With DFT (r2SCAN), we obtain for an Ir_Rh center in MnNb₆Rh (space group Pm3̄) (1 out of 4) a density of states within about 0.4 eV of the Fermi level of 0.821 states/eV per atom.

With r2SCAN+SOC, we obtain for AgHfZn₁₄ (space group Amm2) a density of states within about 0.4 eV of the Fermi level of 0.281 states/eV per atom.

Calculations on a B_C center (site 2 of 2) in CMoTi (space group R3m) (1 out of 8) with r2SCAN+SOC yield a density of states within about 0.4 eV of the Fermi level of 0.709 states/eV per atom.

With DFT-PBEsol, we obtain for a P_Sb center (4-fold site) in ordered BaCu₂As₀.₅Sb₁.₅ (space group C222) (1 out of 9) a density of states within about 0.4 eV of the Fermi level of 0.346 states/eV per atom.

With r2SCAN+rVV10, we obtain for a neutral Ca_Ba center in BaBiCaCuO₅ (space group P4mm) (periodic cell with 36 atoms) a density of states within about 0.4 eV of the Fermi level of 0.212 states/eV per atom, a net spin moment of the cell of 0.000 μB and a largest spin moment on one atom of 0.000 μB.

Calculations on a Si_C center (site 2 of 3) in C₃Ge₇Sn₂ (space group Cm) (1 out of 9) with DFT-PBEsol (remark: doubtful: it relaxed to a cell whose proportions differ from the given one's by over 8%) yield a density of states within about 0.4 eV of the Fermi level of 0.100 states/eV per atom.

With DFT (r2SCAN), we obtain for Cu3Au-type InNi₃ a density of states within about 0.4 eV of the Fermi level of 0.745 states/eV per atom, a spin polarisation near the Fermi level of -52.81 % and a largest spin moment on one atom of 0.345 μB.

With DFT (r2SCAN), we obtain for a neutral Pd_As center in As₂BiPd₇ (space group Fmmm) (periodic cell with 30 atoms) a density of states within about 0.4 eV of the Fermi level of 0.481 states/eV per atom.